LAK with a full core hole on r2SCAN geometries gives an O atom (neighbours Ga at 1.87 Å (which has 4 O), Ga at 2.02 Å (5 O), In at 2.27 Å (6 O), In at 2.45 Å (6 O)) in InGaZnO4 (amorphous) (defect-free, quenched sample 4, 1 eV broadening, energy scale calibrated to ZnO's measured peak) (remark: not checked against measurements; a learned potential made the glass) a peak absorption cross section at the oxygen K edge (1st peak out of 2) of 1.23 Mb and a X-ray absorption cross-section σ at the 2nd of 2 O K-edge peaks of 0.73 Mb.